Calculated properties

Within LDA, Ga₃Ru₇ [C2/m] (remark: doubtful: it includes the strain energy of another functional's geometry) is found to have an E_form of 0.01 eV atom⁻¹.